crystal & space group & case & functional & remark & result \\
\hline
(110) face of GaAs with no preadsorbed species & - & etch step *GaF + HF(g) → *GaF-F + H (on 1 As) (HF splitting its H-F bond; once the site has reacted with 1 HF), 1.35 nm² slab model & RPBE//r²SCAN+rVV10 & not checked against measurements & initial-state adsorption energy E$_{ad}$ (negative for binding) -0.43 eV \\
the reaction SiF3N(CH3)2* → N(CH3)2* + SiF3* on Si/Ti-terminated Ti5Si3(0001) & - & - & RPBE//rev-vdW-DF2 & the program warned about an electronic state & E$_a$ from the adsorbed reactant 0.52 eV; transition-state energy relative to the gas-phase reactant -0.16 eV \\
a-Al$_2$O$_3$ terminated by OH at an areal density of 7.2 nm⁻² & - & band of the antisymmetric Si-C stretch of CH3 bonded to Si (mixed with the rock of CH3 bonded to Si; 2 modes per cell) at the reacting site after the step O-H* + SiMe3(NMe2) → O-SiMe3* + HNMe2, A$_{cell}$ = 1.1 nm² & r²SCAN+rVV10 & one small patch, and a learned potential made the glass; the product may have lower forms & participation of the named motion in the band 62 % \\
wurtzite AlN & - & lithium replacing aluminum ($\mathrm{Li_{Al}}$), total spin moment of 1 μB in the -1 charge state and 0 μB in the -2 charge state & HSE06 & such values missed their lab check & luminescence band width at 0 K for capture of an electron by the defect with charge -1 0.62 eV; emission bandwidth at 0 K for hole capture by a center of charge -2 0.48 eV \\
NiAl & Pm$\bar{3}$m, no. 221 & niobium replacing nickel ($\mathrm{Nb_{Ni}}$), chemical-potential range limited by precipitation of the pure elements or by vacancies forming spontaneously, without other compounds as competing phases & r²SCAN & not checked against measurements & solution energy of Nb under Ni-rich conditions, relative to bulk Nb 2.70 eV; solution energy of Nb under Al-rich conditions, relative to bulk Nb 1.65 eV \\
Si$_3$H$_8$(a) → SiH$_3$SiH$_2$(a) + SiH$_3$(a) on Si-terminated NiSi$_2$(111) with 1.7 adsorbed PF$_3$ per nm² & - & lateral cell area: 1.15 nm² & harmonic transition-state theory on r²SCAN+rVV10//rev-vdW-DF2 & the same calculation in rev-vdW-DF2 missed its lab check on clean surfaces' barriers; an adsorbed state may be short-lived; only an estimate, as no saddle converged & log10 of the backward rate constant in site⁻¹ s⁻¹ at 300 °C and unit coverages -6.4 \\
aqueous cleavage of the Ga-O bond of [Ga(OH)3-OSi(OH)3]⁻ (a cluster model of a silicate of Ga) by H2O2 (keeping its O-O bond) & - & 3 extra explicit H2O, [etchant] = 1 M, incoming ligand coordinates to the metal first & ωB97M-V/SMD//B3LYP-D4 & this method missed its lab check; includes the metal's uptake of water; the metal may hold too few waters; forms with a further bridge, which can be much lower, were left out & ΔG$_{TS1}$ referenced to the separate reactants (Ga–O bond making and H transfer, T = 25 °C) 43.9 kJ mol⁻¹ \\
reaction IrCp(CO)2* → Ir(cyclo[CCHCHCHCH])(CO)2* + H* on Ir(111) precovered with 1.9 (Cp) per nm² & - & lateral cell area: 1.61 nm² & rev-vdW-DF2 & the layer has a lower arrangement that the search missed & length of the breaking C-H bond in the transition state 1.44 Å; magnitude of the imaginary vibrational wavenumber at the saddle point, slab kept rigid 666 cm^-1; net QTAIM charge on the adsorbate in the transition state -0.47 e; ZPE difference between transition state and initial state -0.14 eV \\
bare Mo(110) & - & gain peak (mostly the up-and-down vibration of H bonded to three Mo) in the infrared difference spectrum (after less before, reacting groups only, field normal to the surface, 20 cm-1 line width) of the step Me* → CH2* + H* (earlier: Me is adsorbed alone), 1.1 nm² cell & r²SCAN+rVV10 & such values missed their lab check in r2SCAN+rVV10; the product may have lower forms & harmonic frequency ω 1224 cm^-1 \\
a single Mn adatom on bare MgO(100) & - & - & HSE06+D3(BJ)//r²SCAN+rVV10 & the same calculation in r2SCAN+rVV10 missed its lab check on metal adatoms & atomic adsorption energy with respect to the isolated atom (negative means binding) -0.883 eV \\
HfZrO$_4$ & Pc, no. 7 & sulfur replacing oxygen ($\mathrm{S_{O}}$), polar orthorhombic phase, Hf and Zr in alternate (001) planes, charge +1, spin 1/2, on the O site with 2 Hf and 1 Zr at a mean 2.11 Å, about C1 symmetry, nucleus: O with 2 Hf at 2.15 to 2.25 Å and 2 Zr at 2.18 to 2.23 Å, 2.88 Å from the atom with the most spin & DD-PBE0 on HSE06 geometries & this charge is never the stable one & ¹⁷O isotropic hyperfine coupling constant -6.50 MHz; anisotropic ¹⁷O hyperfine coupling constant b (A∥ = a + 2b) -3.42 MHz; electric quadrupole interaction constant eQV_zz/h of O-17 -1.61 MHz; spin-up minus spin-down electron count in the atom's Voronoi cell 0.020 electrons \\
Nb_Zr in a-ZrB$_2$ & - & mean value over the sites sampled & r²SCAN & not checked against measurements; a learned potential made the glass; sites were chosen for an easy hop of the host's atom & E$_b$(solute–V_Zr), neighbouring pair, positive for attraction -0.07 eV; jump barrier into an adjacent zirconium vacancy 1.97 eV; Q − Q$_{self}$ for the vacancy hop, with Zr as the self-diffusing atom (barrier difference less binding) 0.74 eV \\